## vacuum-separated HfO₂ (-111) slab containing 2 cation layers and constructed from the monoclinic structure (space group P21/c), with 4 × (O replaced by 2 F) on each face per 44 Å² cell
HSE06 on r²SCAN+rVV10 geometries results
remark: not checked against measurements; it may have no barrier to the lower form; only metastable
surface energy per unit area (mean of both faces, relative to the crystal and free HF and H2O at 0 K): -0.81 J/m2
energy with respect to the bulk monoclinic (P21/c) phase and isolated HF and H₂O molecules at 0 K: -553.3 meV per cation
reaction energy ΔEr of the pristine film with HF, releasing H₂O, per O replaced by 2 F (negative if favourable): -1.297 eV
magnitude of the vacuum potential step across the slab: 0.00 eV
ionization energy shift with respect to the bare film (referenced to the bulk band edge, average of both faces): 3.20 eV